Computed values

Within r2SCAN on HSE06 geometries, Be on B's site next to Be on B's site in h-BN (P63/mmc) (at the measured lattice, charge -1, spin 1/2, about C2 symmetry, nucleus: N with 1 B at 1.41 Å and 2 Be at 1.58 Å, with the most spin) is found to have a C<sub>Q</sub>(¹⁴N) of 5.76 MHz and a Voronoi spin population of the atom of 0.657 electrons.